Formula & Method & Remark & 0 K thermochemical limit for the reaction [eV] \\
\hline
the gas-phase dissociative ionization e⁻ + CuCp(N2) → CuCp⁺ + N2 + 2 e⁻ & CCSD(T)//ωB97X-D3(BJ) & not checked against measurements; some of this molecule's thresholds have a large triples correction & 8.86 \\
gas-phase dissociative electron attachment e⁻ + P(NHMe)3 → P(NHMe)2 + NHMe⁻ & PBE0-D3(BJ)//ωB97X-D3(BJ) & not checked against measurements & 2.85 \\
process e⁻ + La(NCO)3 → La(NCO)2⁻ + NCO (DEA, gas phase) & PBE0-D3(BJ)//ωB97X-D3(BJ) & not checked against measurements & 3.92 \\
gas-phase dissociative ionization e⁻ + SnCl2(NMe2)2 → SnCl2(NMe2) + NMe2⁺ (rearranged) + 2 e⁻ & ωB97M-V//ωB97X-D3(BJ) & not checked against measurements & 7.90 \\
the gas-phase dissociative electron attachment e⁻ + Zn(SiCl3)Cl → ZnCl + SiCl3⁻ & CCSD(T)//ωB97X-D3(BJ) & not checked against measurements & 0.25 \\
gas-phase dissociative electron attachment e⁻ + Mg(EtCp)(OH) → Mg(EtCp)⁻ + OH & PBE0-D3(BJ)//ωB97X-D3(BJ) & not checked against measurements & 3.48 \\
gas-phase dissociative ionization e⁻ + NbPhF4 → NbPhF3⁺ + F + 2 e⁻ & r2SCAN-D4//ωB97X-D3(BJ) & not checked against measurements & 12.40 \\
gas-phase dissociative ionization e⁻ + SbMe2(NEt2) → SbMe(NEt2) + CH3⁺ + 2 e⁻ & ωB97M-V//ωB97X-D3(BJ) & not checked against measurements & 12.18 \\
gas-phase dissociative electron attachment e⁻ + LaH(tBu)2 → La(tBu)2⁻ (rearranged) + H & B2GP-PLYP-D3(BJ)//ωB97X-D3(BJ) & not checked against measurements & 2.18 \\
gas-phase dissociative electron attachment e⁻ + TeMe(NEt2) → TeMe + NEt2⁻ & r2SCAN-D4//ωB97X-D3(BJ) & not checked against measurements & 0.83 \\
gas-phase negative ion formation via e⁻ + TeCl(NiPr2) → Te(NiPr2) + Cl⁻ & B2GP-PLYP-D3(BJ)//ωB97X-D3(BJ) & not checked against measurements & -0.85 \\
electron-induced loss of a singly charged chlorine cation from gas-phase TiCl4(NH3) leaving neutral TiCl3(NH3) and 2 free electrons & CCSD(T)//ωB97X-D3(BJ) & not checked against measurements; some of this molecule's thresholds have a large triples correction & 16.22 \\